- chalcopyrite ZnSiSb2: optB88-vdW (remark: doubtful: the gap is so narrow that the bands may be inverted) conduction-band effective mass 0.02 m_e
- Pd2Tl3 (space group P-3m1), -1.6% biaxial strain in the (10-10) plane: optB88-vdW near-Fermi-level density of states (DOS, window half-width ≈ 0.2 eV) 0.302 states/eV per atom
- tetragonal Mg3ZrRh4 (space group P4/mmm): hybrid DFT (HSE06) near-Fermi-level density of states (DOS, window half-width ≈ 0.2 eV) 0.289 states/eV per atom
- ScGaAl2N4 (space group P3m1), at 6 GPa: DFT (PBEsol) mean atomic volume 11.2 Å³/atom
- monoclinic La4Se3SCl4 (space group Pm): SevenNet-l3i5 (machine-learned potential) transverse wave speed cT in a polycrystalline solid 2.058 km/s, Debye temperature from elastic constants 234.5 K
- SrHfO3 (space group R-3), +1% biaxial strain in the (0001) plane: DFT (r2SCAN) lattice strain Δd/d0 of the (0001) planes -0.867 %
- orthorhombic LaGe5 (space group Immm), (100) biaxial strain, ε = +1.5%: DFT (PBEsol) near-Fermi-level density of states (DOS, window half-width ≈ 0.2 eV) 0.435 states/eV per atom, energy relative to the unstrained structure 3.849 meV atom⁻¹, average in-plane stress (tensile positive) 1.984 GPa
- cubic Ge5Sb3 (space group Pm-3m): AM05 mean atomic volume 22.6 Å³/atom
- double perovskite Ba2ScSbO6: TPSS mean atomic volume 14.0 Å³/atom
- HfW (space group P21/m): DFT (PBEsol) near-Fermi-level density of states (DOS, window half-width ≈ 0.2 eV) 0.982 states/eV per atom, mean Fermi speed 3.756 10⁵ m/s, unscreened plasma energy averaged over polarisation directions 5.419 eV, (ρλ)_avg over directions 8.239 10⁻¹⁶ Ω m²
- rhombohedral Cd5SeTe4 (space group R3m), using the Hg5SeTe4 cell parameters: DFT (r2SCAN) mean nearest-neighbour distance 2.792 Å, mean bond length between the Cd site and its 4 nearest neighbours 2.815 Å
- hexagonal SrLiSb (space group P-6m2), using the SrLiBi cell parameters: HISS+SOC computed lowest direct band-gap energy E_dir 1.606 eV
- tetragonal CaHfN2 (space group I41/amd): hybrid DFT (HSE06) computed lowest direct band-gap energy E_dir 1.078 eV
- MgHgSe2 (space group I-42d): hybrid DFT (HSE06) computed band gap 1.67 eV
- orthorhombic Cs2Ag2ZnHgSe4 (space group C222): HSE03+SOC mean atomic volume 28.8 Å³/atom
- rhombohedral GeSiC3 (space group R-3m): rVV10 shear modulus (VRH average) 138.6 GPa, Hill-averaged Young's modulus 334.0 GPa, elastic stiffness constant C11 363.9 GPa, elastic stiffness constant C12 128.4 GPa, elastic stiffness constant C13 55.66 GPa
- orthorhombic Nb4VN5 (space group Amm2): hybrid DFT (HSE06) (remark: doubtful: it includes the strain energy of another functional's geometry) ΔEf -1.25 eV per atom
- tetragonal MgLa2GaN (space group P4/mmm): DFT (PBEsol) elastic stiffness constant C33 106.3 GPa, elastic stiffness constant C44 55.01 GPa, Poisson's ratio (Voigt–Reuss–Hill average) 0.243, speed of sound (longitudinal, polycrystalline) 4.855 km/s, transverse wave speed cT in a polycrystalline solid 2.829 km/s, Debye temperature from elastic constants 333.3 K
- Ti2CGe MAX phase (space group P63/mmc), +1.5% biaxial strain in the (10-10) plane: DFT (PBEsol) mean atomic volume 13.3 Å³/atom
- trigonal Al3Ga3P4As2 (space group P3m1): DFT (r2SCAN) conduction-band effective mass 0.36 m_e
- tetragonal MgZn4STe4 (space group I-4): hybrid DFT (HSE06) lowest optical phonon frequency at Γ (imaginary shown as negative) 64.12 cm⁻¹
- monoclinic Ba2ReH7 (space group Cm), (001) biaxial strain, ε = +1.6%: DFT (r2SCAN) (remark: without LO-TO splitting) highest phonon wavenumber at q = 0 (without LO–TO splitting) 1986 cm⁻¹
- ScZrAl4 (space group F-43m): DFT (PBEsol) ΔEf -0.52 eV per atom
- orthorhombic Sc2TiO (space group Cmmm): hybrid DFT (HSE06) near-Fermi-level density of states (DOS, window half-width ≈ 0.2 eV) 0.504 states/eV per atom, mean Fermi speed 4.016 10⁵ m/s